Crystal & Symmetry & Theory & Formation energy referenced to the Pm-3m phases of ScAg and ScCu [meV atom⁻¹] & Hill-averaged Poisson ratio & Polycrystalline longitudinal elastic wave velocity v_l [km s⁻¹] & Polycrystalline shear wave velocity [km s⁻¹] & Debye temperature derived from elastic moduli [K] \\
\hline
AgCuSc2 & Fm-3m & PBE & 24.11 & 0.326 & 4.769 & 2.423 & 304.0 \\